Computed values

the reaction Ru(acac)3* → Ru(CH3C(O)CHC(CH2)O)(acac)2* + H* on Ru(0001) precovered with 5.0 O per nm² (1.59 nm² cell, acac: acetylacetonate) was studied in harmonic transition-state theory on r²SCAN+rVV10//rev-vdW-DF2 (remark: the same calculation in rev-vdW-DF2 missed its lab check on clean surfaces' barriers; any barrier to entering the layer is left out; may be too fast, as any rise to the separated fragments isn't counted), where its log10 of the reaction probability per collision from the gas (300 °C, if the layer doesn't block it) equals 0.0. SnO2 (P42/mnm) with W on 2.08% of the Sn sites (5.7×10²⁰ cm⁻³) (periodic array of neutral dopants, at the undoped r2SCAN lattice, no spin-orbit coupling) was studied in LAK on r²SCAN geometries (remark: not checked against measurements), where its shift of the valence band edge on doping (aligned at the host's cores) equals -0.022 eV, its spectral weight kept by the valence band edge equals 98 %, its share of the valence band edge on W equals 0.0 %, its spin splitting of the valence band edge (minority minus majority) equals 0.000 eV, its shift of the conduction band edge on doping (aligned at the host's cores) equals 0.030 eV and its spectral weight kept by the conduction band edge equals 98 %. Within HSE06 on r²SCAN+rVV10 geometries, In-substituted wurtzite AlN (4.17% cation-site substitution) (cell relaxed to zero stress, single Al$_{46}$In$_2$N$_{48}$ SQS, all units switched together via the layered hexagonal phase) (remark: not checked against measurements) is found to have a switching barrier of 247.4 meV per formula unit. Hydrogen trapped by the titanium vacancy in titanium monosilicide (space group Pnma) (H with 3 Ti and 4 Si neighbors, including Ti vacancy formation, chemical potentials from gaseous H$_2$ for H and the pure element for Ti) was studied in PBEsol on rescaled r²SCAN geometries (remark: not checked against measurements), where its solution energy (without zero-point energy) equals 3.19 eV and its solution energy (with zero-point energy from r2SCAN) equals 3.22 eV. Within binary-encounter-Bethe (BEB) theory on Hartree-Fock orbitals with an ωB97M-V threshold, gaseous Ag(N2) (name: (dinitrogen)silver) (remark: not checked against measurements; Hartree-Fock's electronic state may differ from DFT's) is found to have a peak total electron-impact ionization cross section of 7.83 Å² and an electron energy at the peak of the ionization cross section of 83 eV. Interstitial H (charge 0; as H on metal; nearest metals Zn at 1.7 Å, Zn at 1.7 Å, Zn at 2.6 Å, Zn at 2.8 Å and Zn at 3.1 Å) in a-In–Ga–Zn–O with cation ratio In:Ga:Zn = 2:1:3 was studied in LAK on r²SCAN geometries (remark: not checked against measurements; a learned potential made the glass; this form is never the stable one in HSE06), where its participation ratio of the spin (as a share of a cell of about 160 atoms) equals 0.093. the breaking of the Si-N bond in a cluster model of SiCN, Si(NH$_2$)$_3$-N(CH$_3$)$_2$, on reaction with H$_3$PO$_4$ in the aqueous phase (associative attack at 1 molar etchant, with 3 more water molecules included explicitly) was studied in ωB97M-V/SMD//B3LYP-D4 (remark: this method missed its lab check), where its Gibbs energy of the reactant complex relative to the separated reactants (25 °C) equals -37.5 kJ/mol, its Gibbs energy of the first transition state relative to the separated reactants (Si-O forms and H transfer, 25 °C) equals -4.8 kJ/mol, its Gibbs energy of the intermediate relative to the separated reactants (adduct, 25 °C) equals -94.4 kJ/mol, its Gibbs energy of the second transition state relative to the separated reactants (Si-N breaks, 25 °C) equals -46.0 kJ/mol and its Gibbs energy of the product complex relative to the separated reactants (25 °C) equals -104.7 kJ/mol. pseudomorphic Pt on bare MgO(100) was studied in r²SCAN+rVV10 (remark: this method missed its lab check on wetting), where its energy per atom to add monolayer 1 from the unstrained bulk metal (negative if it wets) equals 2.09 eV, its energy per atom to add monolayer 2 from the unstrained bulk metal equals 0.14 eV, its energy per atom to add monolayer 3 from the unstrained bulk metal equals 0.03 eV, its change in surface energy from the first monolayer, against the bulk metal equals 3.80 J/m² and its binding energy per atom of the first monolayer against free atoms (positive if bound) equals 4.02 eV. Within PBEsol (partly with r²SCAN force constants) + T-matrix and Boltzmann transport, the point defect Mg$_{Si}$ in 3C-silicon carbide (-2 charge state, 1 × 10²⁰ defects per cm³, excluding phonon scattering by free carriers) (remark: the same calculation in r2SCAN missed its lab check on dopants that give free carriers) is found to have a mean phonon-defect scattering rate from the mass change alone (2 THz) of 0.0014 ns⁻¹, a mean phonon-defect scattering rate from the mass change alone (3 THz) of 0.0075 ns⁻¹, a mean phonon-defect scattering rate from the mass change alone (4 THz) of 0.026 ns⁻¹, a mean phonon-defect scattering rate from the mass change alone (6 THz) of 0.18 ns⁻¹, a mean phonon-defect scattering rate from the mass change alone (8 THz) of 1.0 ns⁻¹ and a mean phonon-defect scattering rate from the mass change alone (12 THz) of 4.1 ns⁻¹. The reaction OH* + CF3COOH → O2CCF3* + H2O (surface group's replacement) on amorphous SiO$_2$ with 4.1 OH/nm² (slab model with a 1.45 nm² lateral cell) was studied in r²SCAN+rVV10 (remark: one patch of a glass that a learned potential made), where its length of the new Si-O bond in the product equals 1.68 Å. a random zinc-blende Ga0.75Al0.25Sb alloy was studied in DFT-r2SCAN, where its lattice constant a equals 6.145 Å, its mean Al-Sb bond length equals 2.670 Å and its mean Ga-Sb bond length equals 2.658 Å. Within ωB97M-V//ωB97X-D3(BJ), the gas-phase dissociative electron attachment e⁻ + ZrCpMe3 → ZrCpMe2 + CH3⁻ (remark: not checked against measurements) is found to have a thermochemical threshold energy at 0 K of 3.04 eV. Within LAK on r²SCAN geometries, an O atom (bonded to 3 In and 1 Ga; 2.73 Å from the defect) at interstitial H (charge +1; as a hydroxyl; nearest metals In at 2.6 Å, In at 2.6 Å, Zn at 2.8 Å, Ga at 3.0 Å and Ga at 3.0 Å) in amorphous InGaZnO4 of low density (5.53 g/cm³) (remark: such values missed their lab check; a learned potential made the glass) is found to have a quadrupole coupling C_Q of ¹⁷O of -2.41 MHz. Within rev-vdW-DF2 on r²SCAN+rVV10 geometries, the reaction P=O + NH3 → P(NH2)-OH of one molecule with one P=O bond in Si$_{32}$P$_4$O$_{74}$ model of phosphosilicate glass with one phosphorus atom per eight silicon atoms (averaged over 3 representative bonds) (remark: barely checked against measurements; the glass is a bond-switching model; probably about 0.2 eV too low, to judge by coupled cluster on molecules) is found to have a transition-state energy (relative to the free gas and the empty glass) of 1.34 eV. Within DFT-HSE06, an unsaturated bond on a Ga atom bonded to three As atoms, close to the interface of Al$_2$O$_3$ on In$_{0.5}$Ga$_{0.5}$As(110) (1.1 Å inside In$_{0.5}$Ga$_{0.5}$As from interface 1, the top In$_{0.5}$Ga$_{0.5}$As (110) surface capped by Al$_2$O$_3$) (remark: one site in one model; one charge is only metastable; this method failed its lab check on Si and SiC) is found to have a vertical level above valence band of In0.5Ga0.5As (charge 0 to +1) of 0.30 eV, a relaxation energy after the vertical transition (charge 0 to +1) of 0.72 eV and a mass-weighted displacement ΔQ between the charge states (+1/0) of 6.4 amu^½ Å. The ligand transfer F* + HI → I* + HF, which hands I to a top Zr atom (originally bonded to 5 F and 3 O) on fluorinated monoclinic ZrO2(-111), with 18.0 F per nm² (1.33 nm² cell) was studied in transition-state theory on r²SCAN+rVV10 (remark: this method missed its lab check on barriers; a lower path may exist; the starting site has a lower form; the surface is metastable, as it has a lower form), where its log10 of the rate of crossing the barrier in s⁻¹ (from the gas at 1 Torr, per free site, 150 °C) equals -5.3, its log10 of the rate of crossing the barrier in s⁻¹ (from the gas at 1 Torr, per free site, 250 °C) equals -3.8, its log10 of the rate of crossing the barrier in s⁻¹ (from the gas at 1 Torr, per free site, 350 °C) equals -2.7, its log10 of the rate constant of crossing the barrier in s⁻¹ (from the adsorbed state, 150 °C) equals 0.5, its log10 of the rate constant of crossing the barrier in s⁻¹ (from the adsorbed state, 250 °C) equals 2.7 and its log10 of the rate constant of crossing the barrier in s⁻¹ (from the adsorbed state, 350 °C) equals 4.3.